First-principles data

DFT (PBE) predicts that ReWTe₄ [P6̄m2] (remark: doubtful: it includes the strain energy of another functional's geometry) has a formation energy from the elements of 0.14 eV atom⁻¹.

DFT (PBE) gives Al₂GaH₉ [P3̄m1] a formation energy from the elements of 0.11 eV atom⁻¹.

PET-MAD-S 1.6 (machine-learned potential) predicts that In₂GaP₃ [Cmcm] has a formation energy from the elements of -0.10 eV atom⁻¹.

r2SCAN meta-GGA predicts that Mg₂Na₂CSe [Pmm2] (remark: doubtful: it includes the strain energy of another functional's geometry) has a formation energy from the elements of -0.17 eV atom⁻¹.